DFT results

Formula	Space group	Functional	Net magnetic moment [μB/atom]
V$_5$SiC$_2$	No. 140	r2SCAN	0.00
lanthanum platinum boride LaPt$_3$B	No. 99	r2SCAN	0.00
Cu4Sn11Te13	P-3m1	r2SCAN	0.00
cesium copper oxide Cs$_3$CuO$_2$	No. 92	r²SCAN+U	0.00